Compound, Functional, C-N separation at the saddle point for the dissociating bond [Å], "Imaginary frequency of the transition state (magnitude, rigid slab) [cm⁻¹]", net Bader charge of the adsorbate at the transition state [e], "ZPE correction to Ea,fwd [eV]"
reaction CNH2* → NH2* + C* on Si-terminated hexagonal MoSi2(10-11), rev-vdW-DF2, 1.97, 560, -1.80, -0.06
"HCN(ads) → CH(ads) + N(ads) on C54-TiSi2(131) (Si/Ti termination, a < b < c)", rev-vdW-DF2, 1.90, 441, -2.71, -0.06
the reaction CN* → C* + N* on Rh(211), rev-vdW-DF2, 2.11, 354, -0.89, -0.04